Hf₀.₅Zr₀.₅O₂ (polar orthorhombic, Pca2_1) co-doped with La on 3.12% and Ga on 3.12% of cation sites, with charge-compensating vacancies on 1.56% of the O sublattice, zero stress, single Hf₁₅Zr₁₅LaGaO₆₃ SQS, single domain, axis 1 ∥ long axis, axis 3 ∥ P (fluorite reference) by LDA (remark: not checked against measurements) → d33 -4.2 pm/V, d31 -0.7 pm/V, d32 -3.1 pm/V, d15 -1.5 pm/V, d24 6.4 pm/V, d33,f piezo coefficient of a clamped thin film (c-axis direction) -5.45 pm/V
Yb-substituted polar orthorhombic ZrO₂ with Yb on 6.25% of cation sites and 1.56% of the O sites vacant to compensate it, zero stress, single Zr₃₀Yb₂O₆₃ SQS, single domain, axis 1 ∥ long axis, axis 3 ∥ P (fluorite reference) by r2SCAN (remark: not checked against measurements) → d33 -1.6 pm/V, d31 -2.6 pm/V, d32 -3.1 pm/V, d15 -3.0 pm/V, d24 8.9 pm/V, d33,f piezo coefficient of a clamped thin film (c-axis direction) -3.33 pm/V
Be-substituted polar orthorhombic Hf₀.₅Zr₀.₅O₂ with Be on 6.25% of cation sites and 3.12% of the O sites vacant to compensate it, zero stress, single Hf₁₅Zr₁₅Be₂O₆₂ SQS, single domain, axis 1 ∥ long axis, axis 3 ∥ P (fluorite reference) by PBEsol (remark: not checked against measurements) → d33 -0.5 pm/V, d31 -1.5 pm/V, d32 -1.9 pm/V, d15 0.3 pm/V, d24 11.7 pm/V, d33,f piezo coefficient of a clamped thin film (c-axis direction) -1.56 pm/V
wz-AlN with a cation-site Ga concentration of 8.33%, fully relaxed, single Al₄₄Ga₄N₄₈ SQS, single domain by PBEsol (remark: the same calculation in r2SCAN+rVV10 missed its lab check) → d33 5.5 pm/V, d31 -2.3 pm/V, d15 -3.2 pm/V, d33,f piezo coefficient of a clamped thin film (c-axis direction) 4.13 pm/V